Formula & Symmetry & expt. & Functional & Result \\
\hline
trigonal FeCoNi & P3m1 & FeCoNi (Fm-3m): Poisson's ratio 0.35 (polycrystal) & EAM (force field) & elastic stiffness constant C44 48.62 GPa; Poisson's ratio (Voigt–Reuss–Hill average) 0.341; longitudinal wave velocity of the polycrystalline aggregate 5.168 km/s; shear sound speed (polycrystalline) 2.538 km/s; Debye temperature from elastic constants 379.6 K \\
ferroelectric LiNbO3 & R3c & C44 60.2 GPa, Poisson's ratio 0.261 (trigonal, single crystal, 298 K, Hill average of single-crystal constants, adiabatic, ultrasonic pulse), longitudinal speed of sound 6570 m/s, transverse speed of sound 3.777 km/s (trigonal, single crystal, 293 K, Hill average of single-crystal constants, adiabatic, resonance), Debye temperature 560 K (calorimetric, approximate; same value from elastic constants) & DFT-PBEsol & elastic stiffness constant C44 58.64 GPa; Poisson's ratio (Voigt–Reuss–Hill average) 0.260; longitudinal wave velocity of the polycrystalline aggregate 6.559 km/s; shear sound speed (polycrystalline) 3.736 km/s; Debye temperature from elastic constants 564.3 K \\
tetragonal Pt3In5Ga & I-4m2 & - & PET-OMat-S (machine-learned potential) & elastic stiffness constant C44 22.67 GPa \\
ZrFePdSi2 & I-4m2 & - & PET-OMat-S (machine-learned potential) & elastic stiffness constant C44 76.68 GPa; Poisson's ratio (Voigt–Reuss–Hill average) 0.296; longitudinal wave velocity of the polycrystalline aggregate 6.246 km/s; shear sound speed (polycrystalline) 3.364 km/s; Debye temperature from elastic constants 455.1 K \\
rhombohedral ordered CdSe0.2Te0.8 & R3m & - & bond-order (force field) & elastic stiffness constant C44 15.43 GPa; Poisson's ratio (Voigt–Reuss–Hill average) 0.313; longitudinal wave velocity of the polycrystalline aggregate 3.247 km/s; shear sound speed (polycrystalline) 1.694 km/s; Debye temperature from elastic constants 176.5 K \\
hexagonal YSc3B8 & P6/mmm & - & MACE-MPA-0 (machine-learned potential) & elastic stiffness constant C44 152.6 GPa; Γ-point frequency of the computational cell's topmost phonon branch 757.8 1/cm; excess enthalpy over a mechanical mixture of P6/mmm YB2 and P6/mmm ScB2 26.30 meV atom⁻¹; Poisson's ratio (Voigt–Reuss–Hill average) 0.187; longitudinal wave velocity of the polycrystalline aggregate 10.25 km/s; shear sound speed (polycrystalline) 6.359 km/s \\
K4CdAs2 & R-3m & - & DFT (r2SCAN) & elastic stiffness constant C44 4.78 GPa; Poisson's ratio (Voigt–Reuss–Hill average) 0.290; longitudinal wave velocity of the polycrystalline aggregate 3.209 km/s; shear sound speed (polycrystalline) 1.744 km/s; Debye temperature from elastic constants 171.6 K \\
rhombohedral ordered Hg0.4Zn0.6S0.8Se0.2 & R3m & - & Stillinger-Weber (force field) & elastic stiffness constant C44 26.83 GPa; Poisson's ratio (Voigt–Reuss–Hill average) 0.337; longitudinal wave velocity of the polycrystalline aggregate 4.501 km/s; shear sound speed (polycrystalline) 2.235 km/s; Debye temperature from elastic constants 264.4 K \\